Calculated properties

Within DFT-PBEsol, TiNb (#59) is found to have a cell volume per atom of 17.0 Å³/atom.
Within DFT-r2SCAN, Ti₂ZnN (#166) is found to have a cell volume per atom of 13.0 Å³/atom.
CoNiAlSi₂ (#13) ((2,2) superlattice) was studied in DFT-r2SCAN, where its cell volume per atom equals 12.3 Å³/atom.
Ba₂Ag₂BiSb (#187) ((1,1) superlattice) was studied in DFT-PBEsol, where its cell volume per atom equals 31.1 Å³/atom.